{"compound": "GaAs(110), with one OH on each top Ga and one H on each top As", "system": "recoil ejection of Ga(OH) from the surface, kick along the outward normal to the group Ga(OH) as a whole, which has 3 Ga-As bonds to the surface and whose Ga lies 1.94 Å below the highest atom, 1.35 nm² cell at 0 K, one trajectory after a recoil of 6.641 eV", "method": "r2SCAN molecular dynamics", "remark": "may be off, as the trajectory didn't conserve energy well", "outward normal displacement Δz of Ga(OH) at 167.8 fs [angstrom]": 3.50, "outward normal displacement Δz of Ga(OH) at 232.3 fs [angstrom]": 4.00}